First-principles data

## triclinic ordered MgSi0.75Ge0.25N2 in P1, no. 1
DFT (PBEsol) results
crystal density: 3.479 g/cm3
average nearest-neighbor distance: 1.835 angstrom
lattice parameter along the a axis: 5.037 angstrom
lattice parameter b: 5.330 angstrom
unit cell dimension c: 6.509 angstrom
avg. distance from Ge to its 4 NNs: 1.857 angstrom